## tetragonal Zn<sub>11</sub>Ca [I4<sub>1</sub>/amd, tetragonal], (210) face
RPBE results
remark: relaxed again to a volume 9% larger than its try's
adsorption energy of H by RPBE: 0.03 eV
adsorption energy of OH by RPBE: -0.75 eV
adsorption energy of H less that of OH by RPBE: 0.78 eV

## tetragonal ordered HgTe<sub>0.75</sub>Se<sub>0.25</sub> [P-4m2, tetragonal]
r²SCAN+rVV10 results
volume: 33.3 Å³ per atom